Computed values

Within DFT-LDA, sodium oxide (space group #224) is found to have an elastic stiffness c11 of 30.63 GPa, an elastic stiffness c12 of 37.11 GPa and an elastic stiffness c44 of 14.20 GPa.